First-principles data

Formula & Case & Method & Remark & Nuclear quadrupole coupling constant C_Q of ¹⁷O [MHz] \\
\hline
low-density a-InGaZnO4 (ρ = 5.53 g/cm³) & O atom (bonded to 1 In, 1 Ga and 1 Zn; 2.65 Å from the defect) at interstitial H (charge -1; as a hydroxyl; nearest metals Zn at 2.4 Å, In at 2.5 Å, In at 2.5 Å, In at 2.6 Å and Ga at 2.9 Å) & HSE06 on r2SCAN geometries & such values missed their lab check; a learned potential made the glass; it may ionize in a larger cell; metals trap two of the electrons, and in HSE06 such forms are almost never as stable as charge +1 & 4.36 \\